Computed values

LDA run on RbMo3Se3(10-10) surface (P63/m), t_film = 8.0 Å (remark: doubtful: it includes the strain energy of another functional's geometry) finished: surface energy σ = 0.21 J m-2
r²SCAN run on TiTa2Ru4Al(11-20) surface (R-3m), t_film = 6.5 Å finished: surface energy σ = 2.69 J m-2
r²SCAN run on LaScRhSi2(100) surface (I-4m2), t_film = 8.3 Å finished: surface energy σ = 1.61 J m-2
HSE06 run on Ge6SiC (Cm), (010) surface, 9.4 Å film (remark: doubtful: it includes the strain energy of another functional's geometry) finished: surface energy σ = 0.77 J m-2
PET-OMAD-S (machine-learned potential) run on HfPdAgIn(110) surface (F-43m), t_film = 4.7 Å finished: surface energy σ = 1.24 J m-2
r²SCAN run on In2Te (C2/m), (100) surface, 12.5 Å film (remark: doubtful: it includes the strain energy of another functional's geometry) finished: surface energy σ = 0.27 J m-2
optB88-vdW run on RuIr4(110) surface (I4/m), t_film = 12.8 Å (remark: doubtful: it includes the strain energy of another functional's geometry) finished: surface energy σ = 3.46 J m-2
PBEsol run on MgLa2SnO6(11-20) surface (R-3), t_film = 8.5 Å finished: surface energy σ = 1.11 J m-2
SCAN+rVV10 run on hexagonal PdTe(10-10) surface, t_film = 10.8 Å finished: surface energy σ = 0.67 J m-2
LDA run on AcScTeO6(11-20) surface (P312), t_film = 10.7 Å (remark: doubtful: it includes the strain energy of another functional's geometry) finished: surface energy σ = 1.38 J m-2
PBEsol run on Hf2RuGe2(100) surface (P4/mbm), t_film = 6.4 Å finished: surface energy σ = 2.12 J m-2
LDA run on GaTaO4(001) surface (C2/m), t_film = 19.1 Å (remark: doubtful: it includes the strain energy of another functional's geometry) finished: surface energy σ = 0.70 J m-2
HSE06 run on ordered GaAs0.6Sb0.4(100) surface (I-4m2), t_film = 4.1 Å finished: surface energy σ = 0.46 J m-2
TPSS run on Cd2HgS2Te(010) surface (Imm2), t_film = 12.9 Å (remark: doubtful: it includes the strain energy of another functional's geometry) finished: surface energy σ = 0.32 J m-2
PBEsol run on Mg4Sc5Al(110) surface (P4/mmm), t_film = 5.0 Å finished: surface energy σ = 1.17 J m-2
HSE06 run on KAg2VO4(100) surface (I-42m), t_film = 5.8 Å finished: surface energy σ = 0.31 J m-2
EAM (force field) run on PtPdNi2(11-20) surface (R-3m), t_film = 6.7 Å finished: surface energy σ = 2.16 J m-2
r²SCAN run on AuGa(11-20) surface (P63/mmc), t_film = 7.7 Å finished: surface energy σ = 0.86 J m-2
HSE06 run on HfRhAl(001) surface (Pnma), t_film = 11.2 Å (remark: doubtful: it includes the strain energy of another functional's geometry) finished: surface energy σ = 2.03 J m-2
HSE06 run on ZnInNO(010) surface (Pmc21), t_film = 5.8 Å (remark: doubtful: the cells may differ in a second way, such as a distortion that only some of them made, so their differences needn't come from the stated change) finished: surface energy σ = 0.50 J m-2
GAM run on Sc2TiZn3(110) surface (P4/mmm), t_film = 4.6 Å (remark: doubtful: it includes the strain energy of another functional's geometry) finished: surface energy σ = 1.65 J m-2
WC run on MnRhTe(110) surface (F-43m), t_film = 10.7 Å (remark: doubtful: it includes the strain energy of another functional's geometry) finished: surface energy σ = 1.14 J m-2
HSE06 run on BaMg2Ag4Zn (R-3m), (11-20) surface, 4.6 Å film (remark: doubtful: it includes the strain energy of another functional's geometry) finished: surface energy σ = 0.64 J m-2
PBEsol run on Ga3P2As (C2/m), (100) surface, 11.8 Å film finished: surface energy σ = 0.78 J m-2